Simulation summary

Task: estimate the r2SCAN+rVV10 result for a surface Ge atom (bonded to Cl and 2 Si, and to O of the adsorbate; 2.1 Å below the adsorbate-free surface's top heavy atom) beside reacted RuO4 (split into O2Ru (on Ge and Si), O (on Ge and Si) and O (on Si)) on Si$_{0.5}$Ge$_{0.5}$(100)(2×1) surface with one chlorine atom bonded to each end of every dimer (coverage 0.82 per nm²) (remark: one random arrangement of the alloy; other products may be lower).
Answer: bond distance R(Ge–Cl) 2.14 Å, shortest Ge-Si bond distance 2.36 Å, length of the longest germanium–silicon bond 2.37 Å and surface–adsorbate Ge–O bond length 1.80 Å